First-principles data

Within DFT (LDA), NpCuNO in P4/nmm is found to have a net moment of 0.75 μB per atom.

Within hybrid DFT (HSE06), FeS6F2 in P-1 (AFM, alternating (100) planes) is found to have a net moment of 0.00 μB per atom.

IrRhNiAg in Cmm2 was studied in BLYP, where its net moment equals 0.29 μB per atom.

V3WFe2 in P4/mmm (on the lattice of Ta3WFe2) was studied in DFT-PBEsol (remark: doubtful), where its net moment equals 0.28 μB per atom.

cesium nickel iridium chloride (CsNiIrCl6) in P312 was studied in DFT-PBEsol, where its net moment equals 0.22 μB per atom.

FePdNi in Cmcm was studied in DFT-PBEsol, where its net moment equals 1.25 μB per atom.

Within vdW-DF2, PdCo2PtGe2 in Amm2 is found to have a net moment of 0.00 μB per atom.

Within DFT-PBEsol, tungsten vanadium oxide (WV3O8) in Immm is found to have a net moment of 0.38 μB per atom.